Simulation summary

formula, case, method, distance between the Al and O atoms that become bonded in the reaction [Å], Al-O Mayer bond order (bond formed by the reaction)
product complex for the gas-phase ligand-exchange reaction Nb(CH₃O)₅ + AlCl₃ → Nb(CH₃O)₄Cl + Al(CH₃O)Cl₂, S = 0, ωB97X-D3(BJ), 1.79, 0.74